DFT results

compound; space group; method; mean bond length between the Te site and its 6 nearest neighbours [Å]
HgSn2Pb3Te6; C2/m; DFT (PBEsol); 3.159
Li2Ge2Te3; C2/m; HSE06 hybrid DFT; 2.889
Tl4Hg2SeTe; P2/m; DFT (PBEsol); 3.205